DFT results

rhombohedral AgBiSe$_2$
functional: PET-OMat-S (machine-learned potential)
E$_f$: -0.3 eV atom⁻¹
measured: AgBiSe2 (P-3m1): formation enthalpy -0.244 eV/atom (298 K, EMF)

trigonal TiMoSTe$_3$ in P3m1
functional: r²SCAN+rVV10
remark: doubtful: it includes the strain energy of another functional's geometry
E$_f$: -0.7 eV atom⁻¹

rhombohedral Ti$_7$NbC$_4$ in R3m
functional: DFT (r2SCAN)
remark: doubtful: it includes the strain energy of another functional's geometry
E$_f$: -0.8 eV atom⁻¹

tetragonal LaYAl$_2$O$_6$ in P4/mmm
functional: DFT (PBE)
E$_f$: -3.2 eV atom⁻¹

GeSi5N8 in I-4
functional: PBE+D3(BJ)
remark: doubtful: it includes the strain energy of another functional's geometry
E$_f$: -0.9 eV atom⁻¹

Na2CeTe2F in Cmmm
functional: SevenNet-0 (machine-learned potential)
E$_f$: -1.6 eV atom⁻¹

moissanite-6H (SiC), started as P63mc
functional: DFT (PBE)
remark: doubtful: it includes the strain energy of another functional's geometry
E$_f$: -0.3 eV atom⁻¹
measured: formation enthalpy -65.2 kJ/mol (6H, 298 K)

orthorhombic Cs$_2$Ni$_2$As$_2$O$_7$ in Imm2
functional: PBE+U
E$_f$: -1.5 eV atom⁻¹

cubic Sr$_2$PbZrO$_6$ in Fm-3m
functional: DFT (PBE)
E$_f$: -2.5 eV atom⁻¹

Zr7NiSi8 in Pm
functional: DFT-LDA
remark: doubtful: it includes the strain energy of another functional's geometry
E$_f$: -0.8 eV atom⁻¹

In4PSb3 in P-4m2
functional: DFT (PBEsol)
E$_f$: -0.1 eV atom⁻¹

trigonal ordered In$_{0.5}$Ga$_{0.5}$S$_{0.125}$Se$_{0.875}$ in P3m1
functional: DFT-LDA
E$_f$: -0.5 eV atom⁻¹

rhombohedral KMn$_2$As$_2$O$_8$ in R-3
functional: PBE+U
E$_f$: -1.9 eV atom⁻¹

orthorhombic Hf$_3$Zr$_4$In in Pmm2
functional: MACE-MPA-0 (machine-learned potential)
E$_f$: -0.1 eV atom⁻¹

Ga2SeS in P-3m1
functional: DFT-LDA
remark: doubtful: it includes the strain energy of another functional's geometry
E$_f$: -0.6 eV atom⁻¹

tetragonal FeLiOS in P4/nmm
functional: DFT (PBEsol)
remark: not the ground state
E$_f$: -0.7 eV atom⁻¹

monoclinic BiSbSe$_3$ in C2/m
functional: MACE-MPA-0 (machine-learned potential)
remark: doubtful: it includes the strain energy of another functional's geometry
E$_f$: -0.3 eV atom⁻¹

tetragonal CrMoO$_6$ in P4/mmm
functional: DFT (PBE)
E$_f$: -1.5 eV atom⁻¹

tetragonal ScSb$_2$S$_4$I in P4/mmm
functional: DFT (PBEsol)
E$_f$: -0.7 eV atom⁻¹

trigonal TaSi$_2$C$_3$ in P3m1
functional: DFT (PBEsol)
E$_f$: -0.1 eV atom⁻¹

GaAlPSb in I-4m2
functional: PET-OMAD-S (machine-learned potential)
E$_f$: -0.2 eV atom⁻¹

orthorhombic Na$_2$ZnSiO$_4$ in C222$_1$
functional: DFT (PBE)
remark: doubtful: it includes the strain energy of another functional's geometry
E$_f$: -2.1 eV atom⁻¹

cubic Zr$_4$C$_3$N in Pm-3m
functional: DFT (PBEsol)
E$_f$: -1.2 eV atom⁻¹

tetragonal ordered BaZr$_{0.5}$Ti$_{0.5}$O$_3$ in P4/mmm
functional: DFT (r2SCAN)
E$_f$: -3.5 eV atom⁻¹